Computed values

r2SCAN+rVV10//rev-vdW-DF2 run on HCHO adsorbed on a Ru(0001) slab already carrying 1.9 chd per nm², 1.59 nm² cell, chd: 1,3-cyclohexadiene (remark: the same calculation in rev-vdW-DF2 missed its lab check on clean surfaces) finished: adsorbate binding energy (negative = attractive) = -1.56 eV